{"formula": "the reaction Ru(Me-amd)* + O* → Ru(CH3NC(CH3)NCH2)* + OH* on Ru(0001)", "case": "Me-amd: N,N'-dimethylacetamidinate", "xc": "rev-vdW-DF2", "remark": "the barrier may be too low, as DFT didn't follow the whole path", "carbon-hydrogen distance in the activated complex (bond being broken) [Å]": 1.57, "H-O bond length in the transition state (forming bond) [Å]": 1.10, "imaginary frequency of the transition state (magnitude, rigid slab) [cm-1]": 672, "net Bader charge of the adsorbate at the transition state [e]": -0.47, "ZPE correction to E_a,fwd [eV]": -0.20}